Simulation summary

interstitial oxygen near the SiO2-on-Si0.5Ge0.5(001) interface, Si0.5Ge0.5 strained to Si, 2.4 Å inside a-SiO2 from interface 1, Si coordination number 2 (q = 0) and 2 (q = -2) / r2SCAN (remark: one site in one model; one charge is only metastable; includes a wider rearrangement of the stack; the defect moves or rebonds away from this site; not converged with the cell's size; its depth differs with its charge; the same calculation in HSE06 missed its lab check) / thermodynamic charge-state transition energy (0/-2) from the valence band top of Si0.5Ge0.5 -1.07 eV / thermodynamic charge-state transition energy (-1/-2) from the valence band top of Si0.5Ge0.5 -1.64 eV